Computed values

Compound; Functional; Remark; Reaction energy (electronic) [eV]; Gibbs reaction energy at 200 °C, all gases at 1 bar each [eV]; Gibbs reaction energy at 300 °C, all gases at 1 bar each [eV]; Gibbs reaction energy at 400 °C, all gases at 1 bar each [eV]
reaction 3 WOF4(g) + 3/2 CH3CH2I(g) → W(s) + 2 WF6(g) + 3 CO(g) + 3 H2(g) + 3/2 HI(g); rev-vdW-DF2; this method missed its lab check, putting depositions too far uphill; 7.13; 3.29; 2.67; 2.04